Simulation summary

half-Heusler LuNiSb; DFT (r2SCAN); theoretical density: 9.79 g/cm^3; E_hull (compound itself excluded from the hull): -149 meV/atom; cohesive energy: 4.80 eV per atom
GeNaP (space group R3m); r2SCAN+rVV10; theoretical density: 3.28 g/cm^3; E_hull (compound itself excluded from the hull): -15 meV/atom; cohesive energy: 3.28 eV per atom
BaSi2B2O8 (space group P-3); DFT (r2SCAN); theoretical density: 3.61 g/cm^3; cohesive energy: 6.56 eV per atom
rubidium hydride (RbH) (space group Cmcm); r2SCAN+rVV10; theoretical density: 3.00 g/cm^3; E_hull (compound itself excluded from the hull): 29 meV/atom; cohesive energy: 1.83 eV per atom; vs lab value: RbH (Fm-3m): cohesive energy 1.82 eV per atom; RbH (rock salt, Fm-3m): density 2.6 g/cm³ (direct determination)